Calculated properties

| compound | space group | system | theory | remark | result |
|---|---|---|---|---|---|
| RuCo$_{4}$Ni$_{2}$(100) | I4mm | 5.0 Å film | BEEF-vdW | doubtful: the cells may differ in a second way, such as a distortion that only some of them made, so their differences needn't come from the stated change | net moment 1.18 μB per atom |
| YPt$_{2}$Cu | P4/mmm | neutral yttrium on the platinum site, 32-atom cell, from the pure elements | r²SCAN | - | defect formation energy 2.45 eV |
| MoRh$_{2}$Al | P4/mmm | - | MACE-MPA-0 (machine-learned potential) | - | energy of formation -0.61 eV per atom |
| YAu$_{2}$Ga$_{2}$ | Cmme | - | r²SCAN | - | lattice constant a 6.089 Å; lattice constant b 6.100 Å; lattice constant c 10.54 Å |